Calculated properties

Formula, Symmetry, System, Method, Result
Fe2AlB2 MAB phase, -, -, r2SCAN, density 5.88 g/cm³; energy above competing phases 5 meV/atom; cohesive energy 5.37 eV/atom; states at Fermi level 0.13 per eV per atom
SrCuGe3, "Cmmm, no. 65", -, r2SCAN, net magnetic moment 0.00 μB/atom
Mn2Fe3Ga3, "Cm, no. 8", -, r2SCAN, shear modulus 51 GPa; Young's modulus 133 GPa
Co2Ir, "Cmcm, no. 63", spin-restricted, r²SCAN+rVV10, formation energy 0.30 eV/atom
YMoN3, "C2/c, no. 15", -, r2SCAN, calculated band gap 2.31 eV
NaGd2CuS4, "Cmcm, no. 63", -, r2SCAN, bulk modulus 54 GPa
CdZn15Al16O16N16, "Cm, no. 8", -, r²SCANh, net magnetic moment 0.00 μB/atom
Mg2MnWO6, "R3, no. 146", -, r²SCAN+U+rVV10, bulk modulus 153 GPa